Computed values

Sc$_{3}$CuZn$_{3}$Si$_{2}$ (P$\bar{6}$2m) by PET-OMat-S (machine-learned potential) → elastic tensor component C$_{44}$ 87.65 GPa, Poisson's ratio (Hill) 0.220, aggregate compressional wave velocity V$_{P}$ 5.977 km s⁻¹, polycrystalline transverse sound velocity 3.582 km s⁻¹, Debye characteristic temperature from elastic data 463.4 K
CdHg$_{2}$ZnS$_{4}$ (P3m1) by Stillinger-Weber (force field) → elastic tensor component C$_{44}$ 25.72 GPa, Poisson's ratio (Hill) 0.322, aggregate compressional wave velocity V$_{P}$ 4.314 km s⁻¹, polycrystalline transverse sound velocity 2.211 km s⁻¹, Debye characteristic temperature from elastic data 257.1 K
KCo$_{2}$Se$_{2}$ (I4/mmm) by MACE-MPA-0 (machine-learned potential) → elastic tensor component C$_{44}$ 13.85 GPa, Poisson's ratio (Hill) 0.289, aggregate compressional wave velocity V$_{P}$ 3.474 km s⁻¹, polycrystalline transverse sound velocity 1.892 km s⁻¹, Debye characteristic temperature from elastic data 229.8 K
PtCu$_{2}$Al (I$\bar{4}$m2) by SevenNet-l3i5 (machine-learned potential) → elastic tensor component C$_{44}$ 52.09 GPa, Poisson's ratio (Hill) 0.384, aggregate compressional wave velocity V$_{P}$ 4.431 km s⁻¹, polycrystalline transverse sound velocity 1.923 km s⁻¹, Debye characteristic temperature from elastic data 272.2 K